Calculations on neutral interstitial Cu (Cu_i) in In3As2Sb [P-3m1, No. 164] (24-atom supercell, referenced to the pure elements) with PET-OMat-S (machine-learned potential) yield a formation energy of 0.04 eV.
Calculations on a (010)-oriented surface of Pt-Cu-In compound Pt3Cu2In [Cmmm, No. 65] (12.1-Å-thick slab) with BEEF-vdW yield a work function of 4.94 eV.
With PBEsol, we obtain for barium copper hafnium selenide (BaCu2HfSe4) [I222, No. 23] (remark: without LO-TO splitting) an ω_max(Γ) of 279 cm-1.
With LDA, we obtain for S substituting for Cl (site 2 of 2) in Ti2HgCl4 [P-1] (1 in 16) (remark: doubtful: a missing or small moment may come from starting with too little spin, or none) a net spin magnetic moment per cell of 0.000 μB and a max. atomic spin moment ms of 0.000 μB.
Calculations on a neutral Zr vacancy defect (Vac_Zr) (next to 6 Bi, 1 Hf and 3 Zr) in ordered Hf0.25Zr0.75Bi [Pmmn, No. 59] (periodic cell with 32 atoms) with PBEsol yield a density of states N(E) averaged over approximately EF ± 0.4 eV of 0.628 states/eV per atom.
Calculations on the Sc-Cu compound Sc3Cu [Pnma, No. 62] with BEEF-vdW yield a theoretical occupied-unoccupied gap of 0.000 eV.
Calculations on neutral antisite Sc on the Li sublattice (Sc_Li) in Li-Sc-Pd-Sn compound LiScPdSn [F-43m, No. 216] (32-atom supercell, referenced to the pure elements) with MACE-MPA-0 (machine-learned potential) yield a formation energy of 0.71 eV.
Calculations on a (10-10)-oriented surface of scandium oxide (Sc3O) [R-3c, No. 167] (4.8-Å-thick slab) with HSE06 yield a density of states N(E) averaged over approximately EF ± 0.2 eV of 0.528 states/eV per atom.
Calculations on a (100)-oriented surface of HfZrAs2S2 [Imm2, No. 44] (3.6-Å-thick slab) with HSE06 (remark: doubtful: it includes the strain energy of another functional's geometry) yield a surface energy of 0.99 J/m².
With PET-OMAD-S (machine-learned potential), we obtain for the Ti-Mo compound Ti5Mo3 [P4/mmm, No. 123] a lowest zone-center optical phonon frequency (negative if imaginary) of 23.46 cm-1.
Calculations on tin zinc chromium selenide (SnZnCrSe4) [Imma, No. 74] with HSE06 (remark: doubtful: the cells may be in different spin or electronic states, so their differences needn't come from the stated change) yield a density of states N(E) averaged over approximately EF ± 0.4 eV of 0.244 states/eV per atom, a spin polarization around the Fermi energy of 21.01 % and a max. atomic spin moment ms of 3.422 μB.
With HSE06, we obtain for Sn4Si2Ge5N [Cm, No. 8] (near configuration) (remark: doubtful: it includes the strain energy of another functional's geometry) an E_int of the pair (< 0 for attraction) of -1.914 eV.